Calculated properties

r2SCAN-D4//ωB97X-D3(BJ) predicts that the gas-phase ligand exchange MoCp(CO)2(NO) + AlH3 → MoH(CO)2(NO) + AlH2Cp (remark: not checked against measurements; one step's saddle wasn't found in DFT) has an enthalpy change at 298 K from the separated reactants to the singlet activated complex of step 1 of 2 of 21.0 kJ/mol.

CCSD(T)//ωB97X-D3(BJ) gives the gas-phase ligand exchange Al(CH3CH(CH3)O)(CH3)2 + AlH3 → AlH(CH3)2 + AlH2(CH3CH(CH3)O) (remark: not checked against measurements) an enthalpy change from reactants to products at 298 K of 3.6 kJ/mol.

DFT (PBEsol) predicts that sodium platinum boride (NaPt₃B) (#191) (crystal structure from r2SCAN) has a ballistic-limit conductance per cross-sectional area, current crossing the (0001) plane of 0.575 ×10¹⁵ S/m², a ballistic-limit conductance per cross-sectional area, current crossing the (101̄0) plane of 0.521 ×10¹⁵ S/m², a ballistic-limit conductance per cross-sectional area, current crossing the (112̄0) plane of 0.546 ×10¹⁵ S/m² and a ballistic-limit conductance per cross-sectional area, current crossing the (101̄1) plane of 0.603 ×10¹⁵ S/m².

RPBE on r2SCAN+rVV10 geometries gives one Fe atom on free-standing monolayer 1H-MoSe2 with one Se vacancy in the upper face (remark: not checked against measurements) an activation energy for passing through the sheet from above, starting from the landing site of 2.53 eV and an Eb(bottom→top) through the sheet, referenced to the landing site of 0.70 eV.

DD-PBE0 on HSE06 geometries gives Nᵢ in alpha-quartz silicon dioxide (#154) (charge -2, spin 1/2, about C1 symmetry, nucleus: Si with 4 O at 1.68 to 1.76 Å and 1 N at 1.73 Å, 1.73 Å from the atom with the most spin) (remark: this charge is never the stable one; the isotropic part lacks core polarization) an isotropic part of the ²⁹Si hyperfine tensor of 39.2 MHz and an axial component b of the ²⁹Si hyperfine tensor (A∥ = a + 2b) of -3.94 MHz.

ωB97M-V/SMD//B3LYP-D4 predicts that the second transition state in the aqueous cleavage of the Ga-N bond of [Ga(OH)3-NH2]⁻ (a cluster model of GaN in an alkali) by F⁻ (3 further explicit waters, etchant at 1 mol/L, a path on which the metal first binds the new group; at this point: Ga-N breaks) (remark: continuum solvation is poor at so high a charge) has a Ga-N WBO (bond to leaving group) of 0.10, a central Ga atomic charge (IAO) of 1.31 e and an intrinsic atomic orbital (IAO) charge of the departing nitrogen of -0.84 e.

CCSD(T)//ωB97X-D3(BJ) predicts that the gas-phase dissociative electron attachment e⁻ + HfCpCl → HfCl⁻ + Cp (remark: not checked against measurements; a ground state's spin is unsure) has a thermodynamic energy threshold E_thr at 0 K of 4.20 eV.

RPBE + defect scattering theory predicts that Cl_W in wolfram (W) (#229) (remark: spin-orbit coupling would change it) has a specific residual resistivity (dilute limit) of 10.7 μΩ cm per at.%.

CCSD(T)//ωB97X-D3(BJ) predicts that the gas-phase ligand exchange WO2Cl2 + AlH3 → WH(O)2Cl + AlH2Cl (remark: not checked against measurements; its basis overbinds saddles with such heavy atoms, so the barrier is probably too low) has an enthalpy change at 298 K from the separated reactants to the singlet activated complex of step 2 of 2 of -85.7 kJ/mol.

r2SCAN with a full core hole gives an O atom (neighbours Ga at 1.82 Å (which has 4 O), Zn at 1.98 Å (5 O), In at 2.14 Å (4 O); 2.4 Å from the defect) at an O vacancy (charge 0; the missing O was bonded to 1 In and 2 Ga; nearest metals Ga at 1.6 Å, In at 1.7 Å, Ga at 2.5 Å, Zn at 3.0 Å and Ga at 3.5 Å) in amorphous InGaZnO4 of low density (5.53 g/cm³) (remark: such values missed their lab check; a learned potential made the glass) a ΔE_onset (O K-edge XAS, relative to the same atom without the defect) of 0.05 eV and a centre-of-gravity shift of the O K-edge absorption spectrum with respect to the same atom in the defect-free cell of -0.05 eV.

HISS gives a-Ga-Zn-O (Ga:Zn = 1:2) containing an H_i defect (N = 156 atoms, sample 1) (remark: a learned potential made the glass; the activation energy is too high, to judge by measurements) a long-range migration barrier from the lowest-energy site, charge state +1 of 1.35 eV.

r2SCAN with a full core hole gives an O atom (neighbours Ga at 1.82 Å (which has 4 O), In at 2.19 Å (6 O), In at 2.31 Å (6 O), In at 2.41 Å (6 O)) in amorphous InGaO_x (In/Ga = 3/1) (pristine structure from quench run 3, 1 eV line broadening, absolute energy scale set by the measured peak of ZnO) (remark: not checked against measurements; a learned potential made the glass) an oxygen K-edge photoabsorption cross section at peak 1 of 4 of 1.41 Mb, a σ_peak (O K-edge, 2nd of 4 peaks) of 0.90 Mb, an absolute height of the 3rd of 4 oxygen K-edge absorption peaks of 0.64 Mb and an O K-edge absorption cross section at the 4th of 4 peaks of 0.44 Mb.